Calculated properties

PET-OMat-S (machine-learned potential) predicts that InZnCo2Ir2Hf2 (No. 115) has a formation energy referenced to the F-43m phases of HfIrCoIn and HfIrCoZn of 8.017 meV/atom.